DFT results

- A-type lanthana, hydrogen interstitial, charge 0, spin 1/2, about D3d symmetry, nucleus: O with 6 La at 2.72 to 2.74 Å and 1 H at 3.05 Å, 3.05 Å from the atom with the most spin, mean of 2 alike: DFT-HSE06 (remark: this charge is never the stable one) isotropic hyperfine parameter a for ¹⁷O -1.47 MHz, electron–nuclear dipolar coupling constant T for ¹⁷O (A∥ = A_iso + 2T) -1.66 MHz, ¹⁷O quadrupolar coupling constant C_Q 0.53 MHz, quadrupole asymmetry parameter 0.00, Voronoi spin population of the atom 0.008 electrons, PAW-sphere p spin population of the atom 0.008 electrons
- wurtzite ZnO [P63mc], Au on Zn's site, charge 0, spin 1/2, about Cs symmetry, nucleus: O with 3 Zn at 1.94 to 2.02 Å and 1 Au at 2.04 Å, 2.04 Å from the atom with the most spin, mean of 2 alike: PBEsol on HSE06 geometries isotropic hyperfine parameter a for ¹⁷O -5.30 MHz, electron–nuclear dipolar coupling constant T for ¹⁷O (A∥ = A_iso + 2T) -13.4 MHz, ¹⁷O quadrupolar coupling constant C_Q -3.45 MHz, Voronoi spin population of the atom 0.083 electrons
- IGZO [P2/m], zinc-on-indium antisite defect, Ga and Zn ordered in rows, charge +1, spin 1, on the In site with 6 O at a mean 2.19 Å, about Cs symmetry, nucleus: O with 2 Zn at 2.04 to 2.05 Å and 2 In at 2.16 to 2.22 Å, 2.61 Å from the atom with the most spin, mean of 2 alike: r2SCAN on HSE06 geometries (remark: in a test radical the isotropic part was over 25% off the all-electron value) isotropic hyperfine parameter a for ¹⁷O -16.1 MHz, electron–nuclear dipolar coupling constant T for ¹⁷O (A∥ = A_iso + 2T) -16.6 MHz
- baddeleyite-type hafnia, cobalt interstitial, charge 0, spin 1/2, about C1 symmetry, nucleus: O with 1 Co at 2.01 Å and 3 Hf at 2.12 to 2.16 Å, 2.01 Å from the atom with the most spin: r2SCAN on HSE06 geometries (remark: in a test radical the isotropic part was over 25% off the all-electron value) isotropic hyperfine parameter a for ¹⁷O -11.8 MHz, electron–nuclear dipolar coupling constant T for ¹⁷O (A∥ = A_iso + 2T) -3.63 MHz
- alpha-quartz silica [P3₂21], iron interstitial, charge +2, spin 2, about C1 symmetry, nucleus: O with 2 Si at 1.64 to 1.66 Å, 2.46 Å from the atom with the most spin: DFT-HSE06 isotropic hyperfine parameter a for ¹⁷O -5.51 MHz, electron–nuclear dipolar coupling constant T for ¹⁷O (A∥ = A_iso + 2T) -1.58 MHz, ¹⁷O quadrupolar coupling constant C_Q -4.88 MHz, quadrupole asymmetry parameter 0.70, Voronoi spin population of the atom 0.025 electrons, spin-up minus spin-down s occupation in the atom's PAW sphere 0.003 electrons
- bixbyite indium(III) oxide [Ia3̄], complex formed by gallium incorporated on the indium sublattice and an indium vacancy, charge 0, spin 1/2, on the In site with 6 O at a mean 2.19 Å and the In site with 6 O at a mean 2.19 Å, about C1 symmetry, nucleus: O with 1 O at 1.31 Å and 2 In at 2.45 to 2.49 Å, with the most spin: PBEsol on HSE06 geometries isotropic hyperfine parameter a for ¹⁷O -26.8 MHz, electron–nuclear dipolar coupling constant T for ¹⁷O (A∥ = A_iso + 2T) -77.2 MHz, Voronoi spin population of the atom 0.459 electrons
- α-aluminum oxide, oxygen vacancy, charge +1, spin 1/2, about C2 symmetry, nucleus: O with 4 Al at 1.86 to 2.00 Å, 1.93 Å from the atom with the most spin, mean of 2 alike: DFT-HSE06 isotropic hyperfine parameter a for ¹⁷O -15.1 MHz, electron–nuclear dipolar coupling constant T for ¹⁷O (A∥ = A_iso + 2T) -3.91 MHz, ¹⁷O quadrupolar coupling constant C_Q 1.93 MHz, quadrupole asymmetry parameter 0.55, Voronoi spin population of the atom 0.032 electrons, spin-up minus spin-down s occupation in the atom's PAW sphere 0.002 electrons
- monoclinic gallium(III) oxide, complex formed by carbon incorporated on the oxygen sublattice and carbon incorporated on the oxygen sublattice, charge -1, spin 1/2, on the O site with 3 Ga at a mean 1.87 Å and the O site with 3 Ga at a mean 1.87 Å, about C2h symmetry, nucleus: O with 4 Ga at 1.86 to 2.25 Å, 2.8 Å from the atom with the most spin, mean of 4 alike: PBEsol on HSE06 geometries isotropic hyperfine parameter a for ¹⁷O 0.98 MHz, electron–nuclear dipolar coupling constant T for ¹⁷O (A∥ = A_iso + 2T) -1.46 MHz, ¹⁷O quadrupolar coupling constant C_Q 3.15 MHz, Voronoi spin population of the atom 0.008 electrons
- monoclinic ZrO2 [P21/c], interstitial O, charge -1, spin 1/2, about C1 symmetry, nucleus: O with 3 Zr at 2.06 to 2.12 Å, 4.46 Å from the atom with the most spin: DD-PBE0 on HSE06 geometries (remark: this charge is never the stable one) isotropic hyperfine parameter a for ¹⁷O -5.06 MHz, electron–nuclear dipolar coupling constant T for ¹⁷O (A∥ = A_iso + 2T) -3.14 MHz, ¹⁷O quadrupolar coupling constant C_Q -0.76 MHz, Voronoi spin population of the atom 0.018 electrons
- rock salt magnesium oxide, magnesium vacancy, charge -1, spin 1/2, about C4v symmetry, nucleus: O with 5 Mg at 1.99 to 2.06 Å, 3.06 Å from the atom with the most spin, mean of 4 alike: PBEsol on HSE06 geometries (remark: HSE06, which gave the structure, may spread the hole too far) isotropic hyperfine parameter a for ¹⁷O -1.89 MHz, electron–nuclear dipolar coupling constant T for ¹⁷O (A∥ = A_iso + 2T) -8.06 MHz, ¹⁷O quadrupolar coupling constant C_Q 0.96 MHz, Voronoi spin population of the atom 0.053 electrons
- hafnon (hafnium silicate), silicon-on-hafnium antisite defect, charge +1, spin 1/2, about C1 symmetry, nucleus: O with 1 Si at 1.63 Å and 2 Hf at 2.13 to 2.23 Å, 2.67 Å from the atom with the most spin: PBEsol on HSE06 geometries (remark: a lower, rearranged state exists) isotropic hyperfine parameter a for ¹⁷O -3.52 MHz, electron–nuclear dipolar coupling constant T for ¹⁷O (A∥ = A_iso + 2T) -8.61 MHz, ¹⁷O quadrupolar coupling constant C_Q -2.33 MHz, Voronoi spin population of the atom 0.053 electrons
- rutile (titanium dioxide), titanium vacancy, charge -3, spin 1/2, about C1 symmetry, nucleus: O with 2 Ti at 1.98 to 1.99 Å, with the most spin: DD-PBE0 on HSE06 geometries (remark: this charge is never the stable one) isotropic hyperfine parameter a for ¹⁷O -34.4 MHz, electron–nuclear dipolar coupling constant T for ¹⁷O (A∥ = A_iso + 2T) -119 MHz, ¹⁷O quadrupolar coupling constant C_Q -13.4 MHz, Voronoi spin population of the atom 0.813 electrons
- sinoite (disilicon dinitride oxide), hydrogen interstitial, charge 0, spin 1/2, about Cs symmetry, nucleus: O with 2 Si at 1.62 to 1.63 Å, 2.81 Å from the atom with the most spin: r2SCAN on HSE06 geometries (remark: this charge is never the stable one; in a test radical the isotropic part was over 25% off the all-electron value) isotropic hyperfine parameter a for ¹⁷O -0.70 MHz, electron–nuclear dipolar coupling constant T for ¹⁷O (A∥ = A_iso + 2T) -1.16 MHz
- α-quartz GeO2 [P3121], N on O's site, charge +1, spin 1, about C1 symmetry, nucleus: O with 2 Ge at 1.75 Å, 3.05 Å from the atom with the most spin: PBEsol on HSE06 geometries (remark: a lower, rearranged state exists) isotropic hyperfine parameter a for ¹⁷O -4.26 MHz, electron–nuclear dipolar coupling constant T for ¹⁷O (A∥ = A_iso + 2T) -1.79 MHz, ¹⁷O quadrupolar coupling constant C_Q -7.07 MHz, Voronoi spin population of the atom 0.022 electrons
- 4H-silicon carbide [P6₃mc], complex formed by a silicon vacancy and an oxygen interstitial, 4H polytype, charge +1, spin 1/2, on the hexagonal site of Si, about Cs symmetry, nucleus: O with 3 C at 1.65 to 1.66 Å, part of the defect, 2.6 Å from the atom with the most spin: r2SCAN on HSE06 geometries (remark: a lower, rearranged state exists; in a test radical the isotropic part was over 25% off the all-electron value) isotropic hyperfine parameter a for ¹⁷O -93.0 MHz, electron–nuclear dipolar coupling constant T for ¹⁷O (A∥ = A_iso + 2T) -3.94 MHz
- zircon-type ZrSiO₄, nitrogen incorporated on the oxygen sublattice, charge 0, spin 1/2, about Cs symmetry, nucleus: O with 1 Si at 1.62 Å and 2 Zr at 2.13 to 2.27 Å, 2.81 Å from the atom with the most spin, mean of 2 alike: DFT-HSE06 isotropic hyperfine parameter a for ¹⁷O -2.35 MHz, electron–nuclear dipolar coupling constant T for ¹⁷O (A∥ = A_iso + 2T) -2.66 MHz, Voronoi spin population of the atom 0.013 electrons, PAW-sphere p spin population of the atom 0.011 electrons
- w-aluminum nitride, complex formed by oxygen incorporated on the nitrogen sublattice and an aluminum vacancy, charge 0, spin 1, about Cs symmetry, nucleus: O with 3 Al at 1.82 Å, part of the defect, 3.55 Å from the atom with the most spin: DFT-HSE06 isotropic hyperfine parameter a for ¹⁷O 1.28 MHz, electron–nuclear dipolar coupling constant T for ¹⁷O (A∥ = A_iso + 2T) 0.13 MHz, ¹⁷O quadrupolar coupling constant C_Q 3.41 MHz, quadrupole asymmetry parameter 0.02, Voronoi spin population of the atom -0.001 electrons
- HfZrO4 [Pc], Fe on Hf's site, polar orthorhombic phase, Hf and Zr in alternate (001) planes, charge +2, spin 2, about C1 symmetry, nucleus: O with 1 Fe at 1.79 Å, 1 Zr at 2.53 Å and 1 Hf at 2.78 Å, 1.79 Å from the atom with the most spin: PBEsol on HSE06 geometries (remark: a lower, rearranged state exists; the ground state is unsure) isotropic hyperfine parameter a for ¹⁷O -8.59 MHz, electron–nuclear dipolar coupling constant T for ¹⁷O (A∥ = A_iso + 2T) -17.4 MHz, Voronoi spin population of the atom 0.745 electrons